First-principles data

Q: What does DFT (PBEsol) give for N<sub>2</sub>OZr<sub>2</sub> (No. 15)?
A: The density is 5.97 g/cm³ and the energy above the lowest-energy combination of other phases is 80 meV atom⁻¹.